monatomic nitrogen adsorbed on the (110) facet of Mo after adsorption of ethyl-Cp groups to an areal density of 2.3 nm⁻², slab cell with a surface area of 1.75 nm²
functional: RPBE//rev-vdW-DF2
remark: the same calculation in rev-vdW-DF2 missed its lab check on clean surfaces; the clean surface's cell may differ in width
change in adsorption energy from the clean surface (positive if weaker): 0.13 eV

RuCl₄ adsorbed on NH-precovered Ru(0001) with 7.9 NH per nm², 1.02 nm² cell
functional: optB88-vdW//rev-vdW-DF2
remark: the same calculation in rev-vdW-DF2 missed its lab check on clean surfaces; it may split as it lands
change in adsorption energy from the clean surface (positive if weaker): 1.37 eV

chd adsorbed on Rh(111) precovered with 1.9 (EtCp) per nm², 1.57 nm² cell, chd: 1,3-cyclohexadiene
functional: r²SCAN+rVV10//rev-vdW-DF2
remark: the same calculation in rev-vdW-DF2 missed its lab check on clean surfaces; the slab's lower magnetic state isn't used; the clean surface's cell may differ in width
change in adsorption energy from the clean surface (positive if weaker): 0.45 eV

chd adsorbed on Ir(111) precovered with 1.9 (EtCp) per nm², 1.61 nm² cell, chd: 1,3-cyclohexadiene
functional: r²SCAN+rVV10//rev-vdW-DF2
remark: the same calculation in rev-vdW-DF2 missed its lab check on clean surfaces; the clean surface's cell may differ in width
change in adsorption energy from the clean surface (positive if weaker): 0.47 eV